Simulation summary

| crystal | space group | system | theory | mean surface energy γ [J/m^2] | azimuthally averaged mean surface stress (tensile > 0) [N/m] |
|---|---|---|---|---|---|
| (011)-oriented orthorhombic Sr3GaAlSn2 surface | Imm2 | Sr termination above Sn and Ga and, on the other side, Sr termination above Sr, Sn and Al | r²SCAN | 0.84 | 0.2 |
| (211)-oriented skutterudite RhAs3 surface | - | half a layer of Rh termination above As and, on the other side, As termination above half a layer of Rh and As | r²SCAN | 1.36 | 0.4 |